r2SCAN meta-GGA gives an O atom (bonded to 1 In, 1 Ga and 1 Zn; 2.55 Å from the defect) at an O vacancy (charge 0; the missing O was bonded to 1 In, 1 Ga and 1 Zn; nearest metals Ga at 1.5 Å, In at 1.8 Å, Zn at 2.5 Å, Ga at 3.3 Å and Ga at 3.5 Å) in amorphous In-Ga-Zn oxide (In:Ga:Zn = 1:4:1) (remark: not checked against measurements; a learned potential made the glass; with the core hole its sign may differ) an initial-state oxygen 1s core-electron binding energy minus its mean value in the film without defects of -0.33 eV and an initial-state O 1s core-level binding energy shift relative to the same atom in the defect-free structure of 0.10 eV.
RPBE//rev-vdW-DF2 gives scission of surface-bound (CH3)2NNH2 into surface-bound N(CH3)2 and NH2 on Mo(110) predosed with Br to 5.3 atoms/nm² (surface cell area 1.12 nm²) (remark: the layer rearranges into a higher form than its reference, and a lower one may exist; any barrier to entering the layer is left out) a saddle-point energy with respect to the gaseous reactant of 0.84 eV.
HSE06 hybrid DFT predicts that C on N's site next to Ge on Si's site in β-Si3N4 in P63/m (in its lowest form at each charge) (remark: not checked against measurements) has a lowest principal elastic dipole moment at charge +1 and E_F = E_v (positive sign: defect expands the lattice) of -6.6 eV, a middle principal elastic dipole moment at charge +1, Fermi level at VBM (sign convention: positive expands the crystal) of 13.9 eV and a most positive principal value of the elastic dipole tensor for charge state +1, Fermi level pinned at the VBM (positive for an expansive defect) of 15.2 eV.
r2SCAN + T-matrix and Boltzmann transport gives an Au_i center in zinc-blende GaAs in F-43m (defect charge +1, concentration 1e20 cm⁻³, carrier-phonon scattering not included) (remark: this method missed its lab check on dopants that give free carriers; the defect's scattering is probably a little low) a κ_ph at T = 200 K of 22.1 W/m-K, a κ_ph at T = 400 K of 14.0 W/m-K and a κ_ph at T = 600 K of 10.4 W/m-K.
DFT-LDA predicts that Pca2₁ HfO2 with 6.25% Ti on the cation sites (film constrained in plane to the (001) net of the polar phase, biaxially strained by +2%, own lowest-energy orientation, alloy modeled by one Hf30Ti2O64 SQS) (remark: not checked against measurements) has a shortest edge length of the pseudo-cubic unit cell of 4.899 Å, a b_pc (a_pc ≤ b_pc ≤ c_pc) of 5.057 Å and a longest pseudocubic lattice parameter of 5.273 Å.
r2SCAN meta-GGA gives interstitial P in zinc-blende InP in F-43m (charge -1, C2 symmetry, further mode above the host's phonon bands: the 2nd highest of 3, largest on a P with 4 In as neighbours) (remark: may depend on the cell's size and k-points) a vibrational frequency in the harmonic approximation of 358 1/cm.
r2SCAN meta-GGA gives La-doped antipolar orthorhombic Pbca ZrO2 with 6.25% La on the cation sites and 1.56% charge-compensating O vacancies on the O sites (film constrained in plane to the (001) net of the polar phase, biaxially strained by -2%, own lowest-energy orientation, alloy modeled by one Zr30La2O63 SQS) (remark: not checked against measurements) a ΔE relative to the polar Pca2_1 film of -29.0 meV per formula unit.
r2SCAN+rVV10//rev-vdW-DF2 gives the reaction Cu(hfac)2(g) + Al(CH3)3(g) → CuAl(s) + 7/4 Hhfac(g) + 3/4 CH3CCH(g) + 3/2 CH3F(g) + 1/2 CO(g) (Hhfac: hexafluoroacetylacetone (enol), hfac: hexafluoroacetylacetonate) (remark: this method missed its lab check, putting depositions too far uphill) a ΔE_el for the reaction of 1.23 eV, a Gibbs free energy change at 200 °C for gaseous reactants and products each at 1 bar of -0.53 eV, a Gibbs free energy change at 300 °C for gaseous reactants and products each at 1 bar of -0.89 eV and a Gibbs free energy change at 400 °C for gaseous reactants and products each at 1 bar of -1.23 eV.
r2SCAN+rVV10 on rescaled r2SCAN geometries gives He_i diffusion in orthorhombic ZrSi2 in Cmcm (remark: not checked against measurements; reaching this path from the most stable site may cost more) a classical migration barrier in the [001] direction (no zero-point correction) of 1.18 eV and an energy barrier for [001] diffusion with zero-point vibrational energy from r2SCAN of 1.14 eV.
r2SCAN+rVV10//rev-vdW-DF2 predicts that the overall reaction 4 TiF4(g) + 6 SiH2Cl2(g) → TiSi2(s) + 3 TiCl4(g) + 4 SiF4(g) + 6 H2(g) (remark: this method missed its lab check, putting depositions too far uphill) has a ΔE_el for the reaction of -5.56 eV, a Gibbs free energy change at 200 °C for gaseous reactants and products each at 1 bar of -6.37 eV, a Gibbs free energy change at 300 °C for gaseous reactants and products each at 1 bar of -6.50 eV and a Gibbs free energy change at 400 °C for gaseous reactants and products each at 1 bar of -6.66 eV.
rev-vdW-DF2 predicts that an ordered monolayer of the carboxylic acid C7H6O2 (R-COOH → RCOO* + H*, R = phenyl, H* on a surface anion) on uncoated MgO(100) substrate (areal density 3.25 nm⁻², 2-molecule supercell) (remark: not checked against measurements) has a grafting energy per molecule from the vapour onto the ungrafted surface (favourable when negative) of -1.68 eV and a SAM formation energy per area vs the unfunctionalized surface and gas-phase precursor (favorable when negative) of -5.5 eV/nm².
harmonic transition-state theory on RPBE//rev-vdW-DF2 gives CH3OH(ads) → CH3O(ads) + H(ads) on Ru(10-15) with 1.2 nm⁻² of preadsorbed 2,4-dimethylpentadienyl (1.69 nm² cell, dmpd: 2,4-dimethylpentadienyl) a log10 of the forward rate constant in s⁻¹ at 200 °C of 8.2, a log10 of the forward rate constant in s⁻¹ at 300 °C of 9.1, a log10 of the forward rate constant in s⁻¹ at 400 °C of 9.7 and a log10 of the reverse rate constant in s⁻¹ at 300 °C, per site at unit coverages of 2.4.
vdW-DF2 gives SiMe3(NMe2) adsorbed on bare tetragonal W2N(001), of the β-Mo2N type (coverage 0.68 per nm², intact) (remark: the surface is metastable, as it has a lower form; at best metastable, as a reacted form is lower in r2SCAN+rVV10) a shortest bond length between an N atom of the adsorbate and an W atom of the surface of 2.58 Å.
(RPA+rSE)@PBEsol//r2SCAN+rVV10 predicts that the reaction 1/2 H2(g) → H(surface) on GaN (10-10) surface, bare before adsorption, with 6.1 × 10¹⁴ H atoms/cm² adsorbed (0.99 nm² surface cell) (remark: not checked against measurements) has a mean differential reaction energy over the range from zero to this coverage of -0.85 eV.
harmonic transition-state theory on optB88-vdW//rev-vdW-DF2 predicts that the reaction Ir(C2H4)2(acac)* → Ir(C2H4)2* + acac* on Ir(100) (acac: acetylacetonate) (remark: the same calculation in rev-vdW-DF2 missed its lab check on barriers; it probably has a faster way to split; DFT didn't follow the whole path) has a log10 of the forward rate constant in s⁻¹ at 200 °C of 10.9, a log10 of the forward rate constant in s⁻¹ at 300 °C of 11.3, a log10 of the forward rate constant in s⁻¹ at 400 °C of 11.7 and a log10 γ at 300 °C, γ = reaction probability per gas-surface collision of 0.0.
RPBE on rescaled r2SCAN geometries gives a freestanding 1.06-nm-thick (110)-oriented thin film of cubic AuAl2 in Fm-3m (5 atomic layers thick, [001] transport direction, T = 300 K) (remark: not checked against measurements) a ballistic Landauer conductance per unit width at μ − E_F = -0.2 eV of 9.90 G₀/nm, a ballistic Landauer conductance per unit width at μ − E_F = -0.1 eV of 9.82 G₀/nm, a ballistic Landauer conductance per unit width at μ − E_F = +0.1 eV of 8.52 G₀/nm and a ballistic Landauer conductance per unit width at μ − E_F = +0.2 eV of 7.88 G₀/nm.
PW6B95-D3(BJ)//ωB97X-D3(BJ) predicts that the gas-phase protolysis TaH3Cp2 + HBr → TaH2Cp2Br + H2 (remark: the same calculation in ωB97M-V missed its lab check on transition metals' reaction enthalpies) has a molar reaction enthalpy Δ_rH at T = 298 K of -94.3 kJ/mol.
r2SCAN meta-GGA gives an O atom (bonded to 2 In and 2 Zn; 2.70 Å from the defect) at interstitial H (charge -1; as H on metal; nearest metals In at 1.9 Å, In at 2.0 Å, Zn at 2.8 Å, In at 2.9 Å and Zn at 3.1 Å) in amorphous In-Zn-O with In:Zn = 1:2 (remark: such values missed their lab check; a learned potential made the glass; usually not the lowest form at this charge) a NQCC C_Q for ¹⁷O of -2.43 MHz and an asymmetry parameter η of the electric field gradient tensor of 0.68.
ωB97M-V/SMD//B3LYP-D4 with no outer waters gives the reaction [Ti(H2O)6]³⁺ + SO4²⁻ ⇌ [Ti(SO4)(H2O)5]⁺ + H2O in aqueous solution (ligand, in any protonation state: sulfate) (remark: this method missed its lab check; the method's mean absolute error on like measurements is 9.3 log units) a log K for binding at 25 °C of 16.8 and a standard Gibbs free energy of reaction at 25 °C of -95.7 kJ/mol.
transition-state theory on HSE06-D3(BJ)//r2SCAN+rVV10 gives the reaction SiH3Cl(g) → SiH3* + Cl* (dissociative adsorption; SiH3 goes to the Ge rest atom and Cl to the Ge adatom) at an adatom and the nearest rest atom (bare Ge and bare Ge) on bare Ge(111)-(2×2) surface with adatoms (1.66 nm² surface cell) (remark: r2SCAN+rVV10 missed its lab check on barriers) a log10 of the reaction rate per free site in s⁻¹ from the gas at 1 Torr and 300 °C of 2.1, a log10 of the reaction rate per free site in s⁻¹ from the gas at 1 Torr and 400 °C of 2.0, a log10 of the reaction rate per free site in s⁻¹ from the gas at 1 Torr and 500 °C of 2.0, a common logarithm of the rate constant in s⁻¹ for the adsorbed reactant to cross the barrier at 300 °C of 8.0, a common logarithm of the rate constant in s⁻¹ for the adsorbed reactant to cross the barrier at 400 °C of 8.5 and a common logarithm of the rate constant in s⁻¹ for the adsorbed reactant to cross the barrier at 500 °C of 8.8.
HSE06 on r2SCAN+rVV10 geometries gives a substrate-free ZrO2 film with a thickness of 4 cation layers, cut parallel to the (010) plane of the polar Pca21 crystal (top and bottom surfaces each with 2 adsorbed H2O per 27 Å² cell, polar direction c) (remark: not checked against measurements; the bare film is only metastable; it may have no barrier to the lower form; sensitive to the arrangement of H; only metastable) an ionisation potential shift relative to the clean slab (measured from the bulk valence band maximum, averaged over the two faces) of -0.39 eV.
r2SCAN+rVV10 gives an N atom (in C11H24N3Zr; bonded to 2 C and Zr, and to Hf of the surface) of reacted ZrCp(NMe2)3 (turned into C11H24N3Zr (with H from the slab, on Hf and O)) on HfO2(001) (monoclinic, hydroxylated, bridging OH at 7.6 nm⁻²) (coverage 0.95 × 10¹⁴ cm⁻²) (remark: other products may be lower) a nitrogen–carbon bond length of 1.47 Å, a nitrogen–zirconium bond length of 2.25 Å, a d(N–Hf_surf) of 2.37 Å and a height above the topmost non-hydrogen atom of the adsorbate-free surface of 1.2 Å.
BEEF-vdW on rev-vdW-DF2 geometries gives an ordered monolayer of the carboxylic acid C7H6O2 (R-COOH → RCOO* + ½ H2, R = phenyl) on clean palladium (111) surface (areal density 3.81 nm⁻², 2-molecule supercell) (remark: this kind of calculation missed its lab check; r2SCAN+rVV10's magnetism here may be an artefact; such changes were mostly too negative) a work function difference (coated minus uncoated) of -1.23 eV.
r2SCAN+rVV10 on rescaled PBEsol geometries predicts that the A-type step on the (111) surface of cubic Pt in Fm-3m (no reconstruction, monolayer-high, from the (335) vicinal surface with 8.8 Å wide terraces) (remark: this method missed its lab check; run without spin, though a magnetic state lies lower) has a ledge formation energy per edge repeat unit of 364 meV and a ledge energy per unit length of 131.0 meV/Å.